DFT results

crystal, space group, theory, me* [mₑ]
As2Ge2O, "Cmc21, no. 36", DFT-PBEsol, 0.27
ordered Mg0.75Zn0.25I2, "P-3m1, no. 164", rev-vdW-DF2, 0.54